Simulation summary

Within r²SCAN, Ce3FeC3 (space group P63/m) (remark: the magnetic order is undecided) is found to have a magnetic moment per atom of 0.60 μ_B/atom.
Ti4NH (space group P-3m1) was studied in r²SCAN, where its magnetic moment per atom equals 0.00 μ_B/atom.
Ca6Si2O (space group P2_1/c) was studied in r²SCAN, where its magnetic moment per atom equals 0.00 μ_B/atom.
Ca3PdSb2 (space group Pnma) was studied in r2SCAN+rVV10, where its magnetic moment per atom equals 0.00 μ_B/atom.
Within r²SCAN, Y3Fe5O12 (space group Ia-3d) is found to have a magnetic moment per atom of 0.25 μ_B/atom. When Y3Fe5O12 (Ia-3d) is measured, the saturation moment per atom is 0.251 μB (garnet).
Within r²SCAN, Ca2MgMoO6 (space group P2_1/c) is found to have a magnetic moment per atom of 0.00 μ_B/atom.
Within HSE, SrBiO3 (space group P21/c) is found to have a magnetic moment per atom of 0.00 μ_B/atom.
Within r²SCAN, Zr2TaTe6 (space group C2/m) is found to have a magnetic moment per atom of 0.00 μ_B/atom.
YCuSb2 (space group P4/nmm) was studied in r²SCAN, where its magnetic moment per atom equals 0.00 μ_B/atom.
Within PBE0, CuHf15O32 (space group P1) (remark: the magnetic order is undecided) is found to have a magnetic moment per atom of 0.06 μ_B/atom.
Ti5TaN6 (space group C2/m) was studied in r2SCAN+rVV10, where its magnetic moment per atom equals 0.00 μ_B/atom.
Within r²SCAN, CdAlSbTe (space group R3m) is found to have a magnetic moment per atom of 0.00 μ_B/atom.
Co3Pd7 (space group C2/m) was studied in r²SCAN, where its magnetic moment per atom equals 0.86 μ_B/atom.
Sn15ReTe16 (space group R3m) was studied in r2SCAN+rVV10 (remark: the magnetic order is undecided), where its magnetic moment per atom equals 0.03 μ_B/atom.
Within HSE, thortveitite-type Cd2V2O7 is found to have a magnetic moment per atom of 0.00 μ_B/atom.
BaSr7Mn4Ge8O4S24 (space group Cm) was studied in r²SCAN, where its magnetic moment per atom equals 0.00 μ_B/atom.
Ti3GeO8 (space group P2/m) was studied in PBE0, where its magnetic moment per atom equals 0.00 μ_B/atom.
ZnV3O7 (space group Pnma) was studied in r2SCANh (remark: the magnetic order is undecided), where its magnetic moment per atom equals 0.27 μ_B/atom.
Within r²SCAN, ordered ZrGe0.25Si1.75 (space group P-1) is found to have a magnetic moment per atom of 0.00 μ_B/atom.
Within vdW-DF3-opt2, Pb2Bi2Te5 (space group P-3m1) is found to have a magnetic moment per atom of 0.00 μ_B/atom.
Within r2SCAN+rVV10, BaCu2Al3 (space group Cmcm) is found to have a magnetic moment per atom of 0.00 μ_B/atom.
Within r²SCAN, NbP (space group P-6m2) is found to have a magnetic moment per atom of 0.00 μ_B/atom.
rock-salt HfN (space group Fm-3m) was studied in r2SCANh, where its magnetic moment per atom equals 0.00 μ_B/atom.
In4GeS4 (space group Pa-3) was studied in HSEsol, where its magnetic moment per atom equals 0.00 μ_B/atom.